DFT results

A sheet of SnSiS2Se2 was studied in GGA-PBE (remark: doubtful: the cell and its end members may not have kept one structure), where its mixing enthalpy ΔH_mix with respect to SiSSe and SnSSe in the same 2D structure equals 47.07 meV atom⁻¹.